Calculated properties

compound	symmetry	system	observed	method	computed band gap [eV]
cubic ZnO (zinc oxide)	F-43m	(001)-plane biaxial strain: -1%	unstrained ZnO (zinc blende, F-43m): band gap 3.27 eV	WC	0.6